r²SCAN gives NbVW [P4/nmm] a room-temperature resistivity of 19 μΩ-cm.
GGA-PBEsol predicts that Ti$_2$AgZn [I4/mmm, No. 139] has a volume per atom of 16 Å3/atom.
HISS gives In$_3$GaP$_3$Sb [R3m, No. 160] (in the In$_3$GaAs$_3$Sb lattice) a theoretical minimum direct energy gap of 0.681 eV.
HSE predicts that Rb$_2$PdF$_2$Br$_2$ [Pmm2, No. 25] (in the Rb$_2$PdF$_2$Cl$_2$ lattice) has a theoretical minimum direct energy gap of 2.652 eV.
Stillinger-Weber (force field) gives Hg$_4$Se$_3$S [Amm2, No. 38] (1 GPa) a volume per atom of 29 Å3/atom.
r²SCAN gives D019 Fe$_3$Ga (remark: without LO-TO splitting) a maximum zone-center phonon frequency (no LO-TO splitting) of 306 cm⁻¹.
r²SCAN gives Rb$_2$AlGaSiGe [Cm, No. 8] a volume per atom of 30 Å3/atom.
r²SCAN predicts that ZnCd$_3$SSe$_2$Te [Cm, No. 8] (uniaxial strain ε = +3% along [010]) has a volume per atom of 28 Å3/atom.
PET-OMAD-S (machine-learned potential) gives MgZn$_3$Se$_3$Te [P3m1, No. 156] (under biaxial strain of -1% in the (11$\bar{2}$0) plane) a lowest q = 0 optical phonon frequency ν$_{opt}$ (minus sign if imaginary) of 35.05 cm⁻¹.
r²SCAN predicts that Zn$_4$SSe$_2$Te [Cm, No. 8] has a conduction-band effective mass of 0.14 mₑ.
GGA-PBEsol gives SrLaAsS [R3m, No. 160] a m$_h$* (harmonic average over directions) of 0.528 mₑ, a Hill-averaged shear modulus G$_H$ of 36.03 GPa, a Young's modulus (Voigt–Reuss–Hill average) of 89.55 GPa, a C11 of 107.3 GPa and a C12 of 32.14 GPa.
r²SCAN gives Sc3Zr2TiCo6 [Cmmm] (remark: doubtful) a longest Ti–neighbour distance in the first coordination sphere of 2.673 Å.
PET-OMAD-S+D3(BJ) (machine-learned potential) gives SiTe [Cmc2$_1$, No. 36] (under biaxial strain of -3% in the (010) plane) (remark: doubtful: it relaxed to a cell whose proportions differ from the given one's by over 8%; without LO-TO splitting) a maximum zone-center phonon frequency (no LO-TO splitting) of 521 cm⁻¹.
r2SCAN+rVV10 gives Cs$_2$FeGeTe$_4$ [I$\bar{4}$2m, No. 121] a m$_h$* (harmonic average over directions) of 1.468 mₑ and a largest atomic spin magnetic moment of 3.521 Bohr magnetons.
LDA gives Ti$_2$N$_2$S [P$\bar{3}$m1, No. 164] a density of states within about 0.2 eV of the Fermi energy of 0.061 states/eV per atom.
r²SCAN gives NbTiAl10 [P312] a volume per atom of 16 Å3/atom.